When YSc₃Al₄ (Im-3m) is calculated with DFT-HSE06, the atomic volume is 20.2 A^3/atom.

We ran SevenNet-0 (machine-learned potential) on Ag₂Al₇ (P-31m) and found that its atomic volume is 16.7 A^3/atom.

We ran PET-OMAD-S (machine-learned potential) on Ti₃GaN (P4/mbm) and found that its atomic volume is 13.4 A^3/atom.

We ran DFT-r2SCAN on Ni₃AgSn₂Bi (Cm) and found that its atomic volume is 17.9 A^3/atom.

When Sc₅Bi₄Te (I4/m) is calculated with MACE-MPA-0 (machine-learned potential), the atomic volume is 27.0 A^3/atom.

When Zr2Pt2GaBi (I-42d) is calculated with DFT-PBEsol, the atomic volume is 20.9 A^3/atom.

We ran r2SCAN+D3(BJ) on IrPS₃Se (C2/m) and found that its atomic volume is 20.7 A^3/atom.

When LaYRu₂Pb₂Si₂ (P-1) is calculated with PET-OMat-S (machine-learned potential), the atomic volume is 22.0 A^3/atom.

We ran DFT-r2SCAN on YAuAgAl (F-43m) and found that its atomic volume is 19.5 A^3/atom.

We ran DFT-PBEsol on Sc₂NbVO₈ (Amm2) and found that its atomic volume is 13.5 A^3/atom.

We ran DFT-PBEsol on HfNb₂C₃ (P-3m1) and found that its atomic volume is 11.4 A^3/atom.

When In₄GaAs₂N₃ (C2/m) is calculated with DFT-r2SCAN, the atomic volume is 16.6 A^3/atom.